With r2SCAN+rVV10, we obtain for hexagonal Rh2MnO5H (P-6m2, No. 187) (remark: the magnetic order is undecided) a net moment of 0.0 μB per atom.

With r²SCAN, we obtain for trigonal K5RbSi6B18 (P-3m1, No. 164) a shear modulus of 86 GPa and a Young's modulus of 199 GPa.

With r2SCAN+rVV10, we obtain for monoclinic AlSmSF4 (C2/m, No. 12) a volume of 15 Å³ per atom.

With r²SCAN, we obtain for hexagonal W2V5B4C5 (P-6m2, No. 187) (ISPIN = 1) an energy of formation of -0.5 eV per atom.

With r2SCAN+rVV10, we obtain for orthorhombic SnCr2Se5 (Fddd, No. 70) a net moment of 0.0 μB per atom.

With r²SCAN, we obtain for trigonal Zn2PtSc3(10-11) (P-3m1, No. 164) a work function of 3.4 eV.

Calculations on hexagonal GaFe9Lu2(11-22) (P-6m2, No. 187) with r²SCAN yield a work function of 4.1 eV.

With r²SCAN, we obtain for triclinic Sr5BaAs3 (P-1, No. 2) a volume of 36 Å³ per atom.